LaYIn2O6 (space group #31) by LDA (remark: doubtful: it includes the strain energy of another functional's geometry) -> energy of mixing from LaInO3 and YInO3 in the Pnma structure 3.751 meV/atom